First-principles data

Q: What does rev-vdW-DF2 give for Si2Cl6 adsorbed on silicon-terminated IrSi(011) (lattice axes b < a < c) with a precoverage of 5.1 F per nm² (1.57 nm² cell)?
A: The longest Cl-Si bond length within the adsorbate is 2.08 Å and the Si-Si bond length within the adsorbate is 2.37 Å.